First-principles data

formula; symmetry; case; method; result
Ni2Si; Pnma, No. 62; argon interstitial migration, at the rate-limiting saddle point for three-dimensional migration, Ar adjacent to 4 Ni and 2 Si, host Si shifted off the lattice sites, while at equilibrium Ar replaces one Si and pushes it out; DFT-r2SCAN; "lower Ar vibrational frequency ħω normal to the jump path in a rigid host lattice 27 meV; upper local-mode energy ħω_⊥ of argon transverse to the path (frozen host) 30 meV"
WC; P-6m2; interstitial Ar, another low site, Ar takes a site of C and pushes that atom out, Ar next to 6 W and 8 C, host C displaced off the lattice sites, 0.17 Å from the nearest ideal C site; DFT-r2SCAN; "lowest of the three local vibrational mode energies of Ar (host atoms fixed) 43 meV; ħω_2 of Ar in the frozen host (ω1 ≤ ω2 ≤ ω3) 43 meV; highest vibrational mode energy ħω of Ar (host atoms fixed) 54 meV"